Simulation summary

1. (Zn, Si)-codoped w-AlN with Zn on 8.33% and Si on 8.33% of cation sites, (0001) film, equibiaxial strain +3%, one SQS realization, cell contents Al40Zn4Si4N48: r²SCAN+rVV10 mean Born effective charge of aluminum at right angles to the c axis 2.57 e, mean Z*33 of Al (3 ∥ c) 2.75 e, mean Born effective charge of zinc at right angles to the c axis 1.82 e, mean Z*33 of Zn (3 ∥ c) 1.93 e, mean Born effective charge of silicon at right angles to the c axis 3.09 e, mean Z*33 of Si (3 ∥ c) 3.36 e
2. near-interfacial V_O in an amorphous Al2O3/InGa3Zn2O8 bilayer, both layers amorphous, 2.8 Å from interface 2 in a-InGa3Zn2O8, coordinated by 3 Ga and 1 Zn: r²SCAN (remark: one site in one model; a metastable level in HSE06; the glass itself may hold the carrier; the same calculation in HSE06 missed its lab check) +1/0 trap level above the valence band edge of amorphous InGa3Zn2O8 1.61 eV
3. amorphous SrTiO3 network, reaction Ti-O + H2O → Ti-OH + H-O of one molecule with one Ti-O bond, one site selected for a low-lying product, d(Ti–O) = 1.96 Å, attacked Ti with 5 O neighbors, leaving O with 2 Ti and 1 Sr, ∠ at O = 103° and 121° from this bond: r²SCAN on r²SCAN+rVV10 geometries (remark: not checked against measurements; a learned potential made the glass; other bonds change too; the search is unsure in glasses with a metal) energy of the pre-reaction complex relative to the gas-phase molecule and the bare glass 0.22 eV
4. amorphous HfO2 with 6.7 OH per nm², reaction O-H* + HfCp2Cl2 → O-Hf(C5H5)Cl2* + CpH (HfCp2Cl2 = dichlorobis(cyclopentadienyl)hafnium) at a full inhibitor layer of bis(dimethylamino)dimethylsilane (bound by SiMe2(NMe2)2 + H* → SiC4H12N* + C2H7N; 1.7 per nm²), less one molecule per cell,, 1.19 nm² cell, gas at 10 Pa: transition-state theory on HSE06-D3(BJ)//r²SCAN+rVV10 (remark: not checked against measurements; from a constrained structure, not a true saddle; one patch of a glass that a learned potential made; with estimated vibrations) log10 of the net turnover frequency in s⁻¹ at 150 °C, neglecting competing reactions -16.8, log10 of the net turnover frequency in s⁻¹ at 250 °C, neglecting competing reactions -11.4, log10 of the net turnover frequency in s⁻¹ at 350 °C, neglecting competing reactions -9.2
5. gas-phase dissociative ionization e⁻ + InCl2(OMe) → InCl(OMe) + Cl⁺ + 2 e⁻: PBE0-D3(BJ)//ωB97X-D3(BJ) (remark: not checked against measurements) 0 K thermochemical limit for the reaction 16.59 eV
6. surface reaction CH3CH2OH_ads → CH2CH2OH_ads + H_ads on Mo(110) with 5.3 × 10¹⁴ cm⁻² of preadsorbed Br, surface cell area 1.12 nm²: optB88-vdW//rev-vdW-DF2 (remark: the same calculation in rev-vdW-DF2 missed its lab check on clean surfaces' barriers; the layer rearranges into a higher form than its reference, and a lower one may exist) forward barrier Ea,fwd, referenced to the adsorbed reactant 1.07 eV, reverse barrier referenced to the products adsorbed separately 0.99 eV
7. amorphous InGaZnO4 (cooled at 270 K/ps), O atom (bonded to 2 In, 1 Ga and 1 Zn; 2.51 Å from the defect) at interstitial H (charge -1; as a hydroxyl; nearest metals Ga at 2.4 Å, In at 2.6 Å, In at 2.6 Å, Zn at 3.0 Å and Ga at 3.2 Å): HSE06 on r²SCAN geometries (remark: such values missed their lab check; a learned potential made the glass; it may ionize in a larger cell; metals trap two of the electrons, and in HSE06 such forms are almost never as stable as charge +1; includes a lasting rearrangement of the glass; the sign means little, as η is near 1) ¹⁷O quadrupole coupling constant (C_Q) 3.28 MHz
8. zircon-type ZrSiO4, B interstitial (B_i), in the lowest-energy configuration along its migration path: PBEsol (remark: not checked against measurements) lowest principal value of the elastic dipole tensor for q = +3, EF = E_VBM (positive = expansive) 2.8 eV, middle principal elastic dipole moment at charge +3, Fermi level at VBM (sign convention: positive expands the crystal) 7.2 eV, maximum eigenvalue of the elastic dipole tensor Pij for q = +3 and EF = E_VBM (positive = expansive) 12.2 eV
9. shorted PbTiO3-based FeCAP (P4mm phase, (001) orientation) with Pt(001) electrodes, 17 cation planes thick, ending in TiO2, at -2% biaxial strain, fcc Pt strained to fit the film, abrupt single-domain model, at the interface that the polarization points toward: r²SCAN+rVV10 (remark: not checked against measurements) interfacial separation (outermost film cations to first electrode plane) 2.16 angstrom, first-layer buckling of the electrode 0.00 angstrom, Q_Bader/A of the electrode's nearer half -2.86 e/nm², average Bader charge of the film's outermost O atoms -1.20 e, maximum height of the film's O atoms above its outermost cation plane -0.56 angstrom
10. amorphous Ga-Zn-O with Ga:Zn = 1:1, Ga atom (neighbours O at 1.85, 1.85, 1.86 and 1.88 Å; nearest metal Zn at 3.01 Å; 3.12 Å from the defect) at interstitial H (charge 0; as H on metal; nearest metals Zn at 1.7 Å, Zn at 1.9 Å, Ga at 3.1 Å, Zn at 3.4 Å and Ga at 3.6 Å): r²SCAN (remark: a learned potential made the glass; the structure isn't a minimum in HSE06; this form is never the stable one in HSE06) s-orbital spin population in the atom's PAW sphere -0.002 electrons, spin-up minus spin-down p occupancy of the atom's PAW sphere -0.003 electrons, d-projected spin population within the atomic PAW sphere 0.001 electrons
11. 4H-SiC(0001), with one OH on each top Si atom, reaction O-H* + Hf(NMe2)4 → O-Hf(NMe2)3* + HNMe2 (first ligand exchange), 0.98 nm² surface cell: rev-vdW-DF2//r²SCAN+rVV10 (remark: r2SCAN+rVV10 missed its lab check on barriers; a barrierless path may exist; a lower path may exist; on the hexagonally stacked one of this polytype's two terraces; other bonds change too) reverse reaction barrier relative to the adsorbed product state 1.07 eV
12. the gas-phase reaction SiCl(CH3)3 + Si(NH2)4 → Si(CH3)3(NHSi(NH2)3) + HCl, second reactant: a molecular model of an amino group; surface modeled: silicon nitride: PBE0-D3(BJ)//ωB97X-D3(BJ) (remark: not checked against measurements) enthalpy of the singlet transition state for step 1 of 2 relative to the separated reactants at 298 K 69.7 kJ/mol
13. amorphous indium gallium zinc oxide with an atomic ratio of In:Ga:Zn = 1:3:2, O atom (bonded to 1 In, 1 Ga and 1 Zn; 2.95 Å from the defect) at an O vacancy (charge 0; the missing O was bonded to 2 In and 1 Ga; nearest metals In at 1.6 Å, Ga at 1.9 Å, In at 2.0 Å, Ga at 3.2 Å and Ga at 3.2 Å): r²SCAN (remark: not checked against measurements; a learned potential made the glass; with the core hole its sign may differ) initial-state ΔBE(O 1s) vs. the O mean in the defect-free film -0.34 eV, ΔEB(O 1s, initial state) with respect to the same site in the defect-free cell 0.03 eV
14. gaseous InCl2(NEtMe), name: dichloro(ethylmethylamido)indium: PBE0-D3(BJ)//ωB97X-D3(BJ) (remark: not checked against measurements) vertical ionization potential 8.31 eV, vertical electron affinity (VEA) 0.41 eV, electron affinity (adiabatic) 1.81 eV, anion VDE 2.60 eV
15. Si dangling bond with two Si back bonds and one O back bond near the Si(001)/HfO2 interface after H addition, depth 0.6 Å in the Si, lower (001) face against HfO2, interface 2: HSE06 (remark: one site in one model; shallow levels aren't counted; a lower structure may be missing) q for all EF within the Si band gap 0.00 e
16. gas-phase reaction [Ti(NMe2)4]2 → 2 Ti(NMe2)4: ωB97M-V//PBE0-D3(BJ) (remark: not checked against measurements; the dimer is a loose pair) enthalpy of dissociation at 298 K 27.1 kJ/mol, ΔG_rxn at 298 K and 1 bar -30 kJ/mol, ΔG_rxn at 500 K and 1 bar -72 kJ/mol, ΔG_rxn at 700 K and 1 bar -114 kJ/mol